rhombohedral Sb2Te3 (space group R-3m) was studied in HSE06+D3(BJ), where its calculated min. direct gap equals 0.192 eV. Within HSE, Ga$_4$InSb$_5$ (space group R3m) (+1.2% biaxial strain parallel to (0001)) is found to have a calculated min. direct gap of 0.331 eV, an energy relative to the unstrained structure of 3.195 meV per atom and an avg. in-plane stress (+ = tension) of 1.385 GPa.